Calculated properties

At the level of a mean-field microkinetic model on rev-vdW-DF2 (worse than guessing on published processes), thermal ALD of Co on Co(0001) from Co(acac)2, then HCOOH (doses: 10 Pa for 2 s then 100 Pa for 10 s, with 5 s purges, acac: acetylacetonate) (remark: this model missed its lab check; may miss an oxide, with no Hubbard U; the model has no sink for the precursor's carbon, so any that stays limits growth; no sign that the precursor is stable; saturation is unsure, as dense layers rebuild the surface; the precursor may go on decomposing, so the real window may end far lower; the film may be impure) shows a T_max of the ALD window (temperature scan from 50 to 400 °C) of 400 °C.
According to r²SCAN+rVV10//rev-vdW-DF2, SiH₂I₂* → SiH₂I* + I* over Si-terminated CoSi₂(111) in the presence of 0.7 iPr-DAD per nm² (1.49 nm² cell, iPr-dad: 1,4-diisopropyl-1,4-diazabutadiene) (remark: the same calculation in rev-vdW-DF2 missed its lab check on clean surfaces' barriers; DFT didn't follow the whole path) has a barrier height from the adsorbed reactant to the transition state of 0.73 eV, a reverse activation barrier from the separately adsorbed products of 2.49 eV and a transition-state energy relative to the gas-phase reactant of 0.07 eV.
At the DD-PBE0 on HSE06 geometries level, the point defect Ir_In in cubic In₂O₃ (charge +3, spin 3/2, on the In site with 6 O at a mean 2.18 Å, about S6 symmetry, nucleus: In with 6 O at 2.09 to 2.38 Å, 3.4 Å from the atom with the most spin, mean of 6 alike) shows an atomic spin population (Voronoi partitioning) of 0.007 electrons.
At the transition-state theory on PBEsol with r²SCAN+rVV10's prefactor level, a lone rhodium adatom on a hexagonal BN monolayer (remark: the same calculation in r2SCAN+rVV10 missed its lab check on barriers) shows a Γ_hop per path in the easiest direction at 25 °C of 5.7e+10 s⁻¹.
At the r²SCAN molecular dynamics level, one impact of a neutral 15 eV Ar atom on chlorinated monoclinic HfO₂(1̄11) with 2.3 terminal Cl per nm² and 6.9 bridging Cl per nm² (incident along the normal, aimed at a point 0.1 Å from the highest atom, which is Cl, on a line that passes 0.07 Å from Cl 2.1 Å above the top and 0.70 Å from Hf 0.2 Å below the top, slab at 0 K, depths below the host's highest atom, negative above it) (remark: the total energy wasn't well conserved; one trajectory, not a mean) shows an E_k(projectile) at t = 1.3 fs of 15.01 eV, an E_k(projectile) at t = 8.9 fs of 14.91 eV, an E_k(projectile) at t = 16.6 fs of 13.83 eV, an E_k(projectile) at t = 26.1 fs of 6.54 eV, an E_k(projectile) at t = 29.8 fs of 3.06 eV and an E_k(projectile) at t = 64.9 fs of 0.62 eV.
At the rev-vdW-DF2 level, an ordered monolayer of the thiol C6HF5S (R-SH → RS* + ½ H2, R = pentafluorophenyl) on bare RuAl(110) (3.19 molecules per nm², 2 per cell) (remark: this kind of calculation missed its lab check; r2SCAN+rVV10's magnetism here may be an artefact; such changes were mostly too negative) shows a coating-induced work function change of 0.26 eV.
At the HSE06 on r²SCAN+rVV10 geometries level, polar orthorhombic Hf₀.₅Zr₀.₅O₂ (Pca2₁) with N on 3.12% of anion sites, charge-compensated by vacancies on 1.56% of O sites ((111) film at +2% biaxial strain, one quasi-random Hf16Zr16O61N2 cell) (remark: not checked against measurements) shows a calculated E_gap (counting any defect levels) of 4.6 eV.
According to LC-ωPBE-D3(BJ)/SMD//B3LYP-D4, aqueous-phase scission of the silicon–germanium bond in SiH₂(GeH₃)-GeH₃ (a molecular model for SiGe) by the HF₂⁻ ion (no further explicit waters, etchant at 1 mol/L, associative path) (remark: this method missed its lab check; with so few waters the separated reactants lie too high, so the etchant seems too reactive) has a ΔG of the product complex vs. separated reactants (25 °C) of -48.9 kJ/mol.
According to rev-vdW-DF2, the band of the antisymmetric Ge-O stretch of OH bonded to Ge (one mode per cell) at the reacting site after the step Ge-O-H* + HfCl4 → Ge-O-HfCl3* + HCl (earlier: GeCl4 binds at O-H and loses Cl as HCl, then H2O replaces the grafted group's Cl with OH, releasing HCl (three times)) on α-cristobalite SiO2(101) with 4.9 single silanols per nm² (1.6 nm² cell) (remark: such values missed their lab check in r2SCAN+rVV10; the product may have lower forms) has a harmonic vibrational wavenumber ν̃ of 777 cm^-1.
At the DFT-r2SCAN level, the point defect Sb_Al in Ta₂AlC (space group No. 194) (remark: not checked against measurements) shows a defect formation energy of dissolved Sb, chemical potentials fixed by bulk Sb and bulk Al of 1.10 eV.
According to rev-vdW-DF2//r²SCAN+rVV10, the reaction Cr* + 3 F* + CH4(g) → Cr vacancy + CrF2(CH3)(g) + HF(g) at a top Cr atom (originally bonded to 5 F) on 5-fold site on the CrF₃(011̄2) surface (1.27 nm² cell) (remark: r2SCAN+rVV10 missed its lab check on which materials etch; includes a rearrangement of the surface; its electronic state is in doubt) has an energy change of the overall reaction per etched atom of 6.29 eV.
At the DFT-r2SCAN level, a Si atom (bonded to 4 O at 1.62 to 1.63 Å; 3.0 Å into the amorphous SiO2 from the electrode's outer plane) in a stack of SiO₂ (amorphous) between the (111) faces of two platinum electrodes (remark: one small model of the interface; the stack has a lower, rebuilt form) shows a ground-state atoms-in-molecules (AIM) charge on Si of 3.35 e and an increase in electron population on the core-hole atom from states within about 1 eV of the Fermi energy of 0.01.
According to DFT-r2SCAN, substitutional gallium (Ga_Al) near the interface in an amorphous Al₂O₃-on-InGa₃Zn₂O₈ stack, both layers amorphous (0.2 Å into the amorphous InGa3Zn2O8 from interface 1, at a site bonded to 5 O, Fermi level at the VBM of amorphous InGa3Zn2O8, against α-Ga and fcc Al) (remark: one site in one model; not checked against measurements) has an E_f (q = 0) of 3.04 eV.
According to r²SCAN+rVV10, a shorted capacitor of wurtzite Al0.67Sc0.33N (0001) between Ti-ended TiN(111) electrodes (8 cation planes thick, ordered alloy with zigzag chains of the rarer cation, rock-salt TiN strained to fit the film, abrupt single-domain model, with W in place of the metal of the electrode's first plane at its top interface, polarized away from the top interface, at the interface that the polarization points away from) (remark: not checked against measurements; the electrode is strained by up to 5.6%; an electrode reconstructed) has a vertical distance between the outermost film cations and the electrode's surface plane of 2.47 Å, a vertical buckling in the electrode's terminating layer at the interface of 0.09 Å, a Q_Bader/A of the electrode's nearer half of 3.65 e/nm², a Bader atomic charge averaged over the film's outermost N atoms of -2.00 e and a signed distance from the film's outermost cation plane to its outermost nitrogen atom (outward positive) of 0.88 Å.
At the DFT-HSE06 level, the Sn_Ga–Ca_Ga center in wurtzite GaN (space group No. 186) (charge +1, spin 1/2, about C1 symmetry, nucleus: Ga with 4 N at 1.92 to 1.96 Å, 1.96 Å from the atom with the most spin) (remark: the isotropic part lacks core polarization) shows a gallium-69 contact hyperfine constant of -96.1 MHz and a ⁶⁹Ga anisotropic hyperfine parameter b (A∥ = a + 2b) of 1.32 MHz.
According to rev-vdW-DF2, the band of the O-H stretch of weakly hydrogen-bonded OH bonded to two Al and Mo (one mode per cell) at the reacting site before the step O-H* + (O)2MoF4* → (O)3MoF3* + HF (earlier: MoF6 binds at O-H and loses F as HF, then the grafted group loses F as HF to another O-H) on hydroxylated α-Al2O3(0001), with 15.3 bridging OH per nm² (1.4 nm² cell) (remark: not checked against measurements) has an infrared intensity per cell for polarization perpendicular to the surface of 1.3 km/mol.
According to HSE06 on r²SCAN geometries, an O atom (bonded to 2 In and 1 Ga at 1.85 to 2.19 Å) in a-InGaZnO (In:Ga:Zn = 3:2:1) (defect-free, quenched sample 3) (remark: such values missed their lab check; a learned potential made the glass) has a NQCC C_Q for ¹⁷O of 3.50 MHz.
At the PW6B95-D3(BJ)//ωB97X-D3(BJ) level, the encounter complex in the gas-phase protolytic reaction of IrClF₅ with HCl yielding IrCl₂F₄ and HF (quartet) (remark: not checked against measurements; strong spin-orbit coupling is left out) shows an enthalpy change from the free reactants at 298 K of 6.1 kJ/mol.
At the DFT-HSE06 level, Fe migration by the interstitial mechanism in monoclinic ZrO2 (space group P21/c) (path: the lowest for long-range travel along one line, charge +3) (remark: a change of spin could lower the barrier; a rival form or path lies close; not checked against measurements) shows a migration volume ΔV_m = ∂E_m/∂P of 6.7 Å³.
According to DFT-PBEsol, the band of the rock of CH3 bonded to three Mo (mixed with the Mo-C stretch of CH3 bonded to three Mo; the lower in wavenumber of 2 such; one mode per cell) at the reacting site after the step InMe3 → InMe2* + Me* on Mo(110) (clean) (1.1 nm² cell) (remark: not checked against measurements; the product may have lower forms) has an infrared intensity per cell for polarization perpendicular to the surface of 0.1 km/mol.
At the LAK on r²SCAN geometries level, a Zn atom (bonded to 4 O; 3.21 Å from the defect) at two interstitial H from a split H2 (charge 0; as one H on metal and a hydroxyl; the metals nearest to either H are Zn at 1.7 Å, Zn at 1.8 Å, Zn at 2.2 Å, In at 2.6 Å and In at 2.8 Å) in amorphous In-Ga-Zn oxide (In:Ga:Zn = 2:1:3) (remark: such values missed their lab check; a learned potential made the glass) shows a zinc-67 quadrupolar coupling C_Q of 19.3 MHz.
According to r²SCAN+rVV10, the reaction C2H5* + H* → C2H6(g) (recombinative desorption) at two top atoms that face each other across a trough (In-C2H5 and Sb-H) on otherwise unpassivated InSb(110) surface (1.80 nm² cell) has a net Bader charge of the reacting In atom at the saddle point of 0.63 e, a net Bader charge of the reacting Sb atom at the saddle point of -0.34 e, a net Bader charge of the reacting H atom at the saddle point of -0.01 e and a net Bader charge of the reacting C atom at the saddle point of -0.35 e.
According to DFT-r2SCAN, a Ga atom (bonded to 5 O; 3.47 Å from the defect) at an O vacancy holding two H (charge 0; as two H on metals; the missing O was bonded to 1 In, 1 Ga and 1 Zn; nearest metals Ga at 1.7 Å, Zn at 2.1 Å, In at 2.3 Å, Ga at 3.3 Å and Ga at 3.7 Å) in a-InGaZnO (In:Ga:Zn = 1:4:1) (remark: not checked against measurements; a learned potential made the glass; with the core hole its sign may differ) has a Ga 1s binding energy shift without final-state effects, relative to the Ga average in the defect-free film of -0.08 eV and a change in the atom's initial-state Ga 1s binding energy on introducing the defect of 0.08 eV.
According to r²SCAN on r²SCAN+rVV10 geometries, a surface Ir atom (bonded to 9 Ir, and to O of the adsorbate; 0.1 Å above the adsorbate-free surface's top heavy atom; one of 4 alike) beside the adsorbed product of the step MoO2Cl2 → MoOCl2* + O* on Ir(111) (clean surface) (coverage 0.98 per nm²) (remark: the product may have lower forms) has an initial-state Bader charge of Ir (no core hole) of 0.10 e, a Bader charge of Ir with the core hole (hole charge included) of -0.07 e and a max–min spread in initial-state Ir 4f7/2 chemical shifts among like atoms of 0.10 eV.
At the PBEsol on HSE06 geometries level, the P_Si–B_Si center in zircon-type HfSiO₄ (charge +1, spin 1/2, about Cs symmetry, nucleus: Hf with 8 O at 2.07 to 2.34 Å, 3.91 Å from the atom with the most spin) shows an atomic spin population (Voronoi partitioning) of -0.002 electrons.
At the RPBE on rescaled r²SCAN geometries level, a free-standing (110) nanofilm (thickness 0.7 nm) of Nb (space group No. 229) (3 atomic layers, with 6.4 N atoms/nm² adsorbed in an ordered layer on the top face) (remark: not checked against measurements) shows an E_ads per N atom (vs. ½ N₂, negative = exothermic, ZPE excluded) of -1.57 eV.
At the HSE06 on r²SCAN geometries level, beryllium-doped silicon (Fd-3m) with a substitutional dopant concentration of 7.7×10²⁰ cm⁻³ (1.56 at.%) (periodic array of neutral dopants, at the undoped r2SCAN lattice, no spin-orbit coupling) (remark: this method missed its lab check) shows a calculated bandgap shift of the undoped host with the same number of holes and a uniform compensating background of -0.014 eV, an optical mass m_opt with the acceptors replaced by host atoms and jellium at the same hole count of 0.390 m0 and a bare plasma frequency ω_p of the pristine host at equal hole density in a uniform neutralising background of 2.34 eV.
At the DD-PBE0 on HSE06 geometries level, the Va_O–Al_Y center in cubic Y₂O₃ (space group No. 206) (charge -1, spin 1/2, on the Y site with 6 O at a mean 2.28 Å, about C1 symmetry, nucleus: O with 1 Al at 1.80 Å and 3 Y at 2.30 to 2.39 Å, 4.39 Å from the atom with the most spin) (remark: the sign means little, as η is near 1) shows an oxygen-17 quadrupole coupling constant (QCC) of -0.87 MHz.
According to r²SCAN on r²SCAN+rVV10 geometries, the reaction Ge-Se + H2S → Ge-SH + H-Se of one molecule with one Ge-Se bond in GeSe₂ in non-crystalline form (at one 2.38 Å bond picked for a low product, with the attacked Ge bonded to 4 Se, and the leaving Se to 2 Ge at an angle of 81° to the bond) (remark: the same calculation in r2SCAN+rVV10 missed its lab check on reaction energies; a learned potential made the glass) has a ΔE_r with respect to the isolated gas molecule and the empty glass host (exothermic if < 0) of 0.11 eV.
At the HSE06-D3(BJ)//r²SCAN+rVV10 level, the reaction Ga* + 3 F* + CH3OH(g) → Ga vacancy + GaF2(OCH3)(g) + HF(g) at a top Ga atom (originally bonded to 6 F) on GaF₃(011̄2) surface at a six-coordinate site (2.01 nm² cell) (remark: r2SCAN+rVV10 missed its lab check on which materials etch) shows an energy change of the overall reaction per etched atom of 4.31 eV.
According to ωB97M-V/C-PCM//B3LYP-D4, the process H₂O₂ + Ti(OH)₃(OTiF₂(OH)) → TiF₂(OH)(OOH) + Ti(OH)₄ in the aqueous phase (undissociated molecules at 1 mol/L in pure water, no explicit solvent) (remark: checked against only a few measurements) has a free-energy change ΔG from reactants to products at 25 °C of 6.5 kJ/mol.
At the DFT-r2SCAN level, an In atom (bonded to 5 O; 3.57 Å from the defect) at an O vacancy holding two H (charge +2; as one H on metal and a hydroxyl; the missing O was bonded to 2 In and 2 Ga; nearest metals Ga at 1.9 Å, Ga at 2.4 Å, In at 2.5 Å, In at 3.0 Å and In at 3.4 Å) in amorphous In-Ga-Zn oxide (In:Ga:Zn = 2:3:1) (remark: not checked against measurements; a learned potential made the glass; without the cell's charged background, about 0.2 eV higher per unit of positive charge; with the core hole its sign may differ) shows an In 1s binding energy shift without final-state effects, relative to the In average in the defect-free film of 0.33 eV and a change in the atom's initial-state In 1s binding energy on introducing the defect of 0.14 eV.